Simulation summary

With RPBE on rescaled r²SCAN geometries, we obtain for an excess boron atom in a-Ti60Ni40 (in one cell, at the highest saddle of the easiest endless path, with nearby atoms Ni 1.88, Ni 1.93, Ti 2.17, Ti 2.23, Ti 2.25, Ti 2.41 Å away, without zero-point energy) (remark: not checked against measurements; a most stable site has a host atom moved to another place, and a lower one may have been missed; the chain of hops may not join up in DFT; a learned potential made the glass) a diffusion activation energy of 1.90 eV.

With r2SCAN meta-GGA, we obtain for an excess boron atom in a-Ti35Al15N50 (in one cell, at the highest saddle of the easiest endless path, with nearby atoms N 1.43, N 1.44, Ti 2.23, Ti 2.33, Ti 2.53 Å away, without zero-point energy) (remark: not checked against measurements; a site's energy may be too low, if the glass itself settled; a cell of the glass isn't fully settled; the settled glass's own saddles weren't calculated, which makes the barrier unsure; a most stable site has a host atom moved to another place, and a lower one may have been missed; for H in metallic glasses such barriers are mostly above the measured ones; a learned potential made the glass) a diffusion activation energy of 2.95 eV.

With RPBE on rescaled r²SCAN geometries, we obtain for an excess chlorine atom in a-W4N (in one cell, at the highest saddle of the easiest endless path, with nearby atoms W 2.33, W 2.39, W 2.47, W 2.52, N 2.60, W 2.71, W 2.97 Å away, without zero-point energy) (remark: not checked against measurements; a most stable site has a host atom moved to another place, and a lower one may have been missed; an unconverged hop may be higher; for H in metallic glasses such barriers are mostly above the measured ones; a learned potential made the glass) a diffusion activation energy of 2.99 eV.

With r2SCAN meta-GGA, we obtain for an excess fluorine atom in a-W2C (in one cell, at the highest saddle of the easiest endless path, with nearby atoms W 1.98, W 2.07, W 2.11 Å away, without zero-point energy) (remark: not checked against measurements; the glass itself settled at a site, which makes this unsure; a most stable site has a host atom moved to another place, and a lower one may have been missed; the search's rougher settings may have chosen the wrong site or path; the chain of hops may not join up in DFT; for H in metallic glasses such barriers are mostly above the measured ones; a learned potential made the glass) a diffusion activation energy of 3.15 eV.